{"compound": "CaPdIn2", "system": "(001) film, about 8 Å thick, with Sn for the outermost In", "method": "HSE06", "computed bandgap [eV]": 0.00}
{"compound": "Ga1 In1 Se1 Te1", "space_group": "P3m1, #156", "system": "nanosheet, 3 monolayers", "method": "HISS", "computed bandgap [eV]": 0.96}
{"compound": "MgCdS2", "space_group": "Pmc21", "system": "(010) surface, 7.0 Å film", "method": "HSE06", "computed bandgap [eV]": 3.46}
{"compound": "As1 Cs1 H1", "space_group": "C2/m, #12", "method": "HSE06", "computed bandgap [eV]": 1.23}
{"compound": "Cu2 Li1 Si1", "space_group": "Fm-3m, #225", "method": "rMS-RPBEl", "computed bandgap [eV]": 0.00}
{"compound": "Mo4S3Te5", "space_group": "Cm", "method": "HSE06@PBE", "computed bandgap [eV]": 0.81}
{"compound": "Fe1 Mo3 S4", "space_group": "P-1, #2", "method": "PBEsol", "computed bandgap [eV]": 0.00}
{"compound": "PtAg", "space_group": "Pmmn", "system": "(010) surface, 7.1 Å film", "method": "HSEsol+SOC", "computed bandgap [eV]": 0.00}
{"compound": "Ba1 O3 Pd1", "space_group": "P63mc, #186", "system": "(11-20)-oriented surface, 8.5 Å thick", "method": "HISS", "computed bandgap [eV]": 3.57}
{"compound": "Mo2 Ta5", "system": "(0001)-cut slab, slab thickness ca. 13 Å, Miller indices {111} referred to the underlying cubic lattice", "method": "vdW-DF-C09", "computed bandgap [eV]": 0.00}
{"compound": "Bi1 Ca1 Cu1", "space_group": "P63mc, #186", "system": "(10-10)-oriented surface, 8.0 Å thick", "method": "r2SCAN", "computed bandgap [eV]": 0.35}
{"compound": "Ba3Ga4Si2", "space_group": "C2/m", "system": "(110) surface, 4.0 Å film", "method": "PBEsol", "computed bandgap [eV]": 0.00}
{"compound": "aragonite calcium carbonate", "system": "(001)-oriented surface, 4.0 Å thick", "method": "PBEsol", "computed bandgap [eV]": 4.18}
{"compound": "GaAl4As4Sb", "space_group": "I-4m2", "system": "(100) surface, 8.2 Å film", "method": "HSE06", "computed bandgap [eV]": 1.42}
{"compound": "Al7 Ti3", "space_group": "C2/m, #12", "system": "(110)-oriented surface, 7.5 Å thick", "method": "PBEsol", "computed bandgap [eV]": 0.00}
{"compound": "Ti3TaNb", "system": "(110) film, about 10 Å thick (on the ordered crystal's own axes), with Sc for the outermost Nb", "method": "HSE06", "computed bandgap [eV]": 0.00}